1. C1 Hf1 N2 Ti2 (space group I4/mmm, #139), Se_{C}, sublattice concentration 1/5: GGA-PBE near-Fermi-level density of states (DOS, window half-width ≈ 0.4 eV) 0.373 states/eV per atom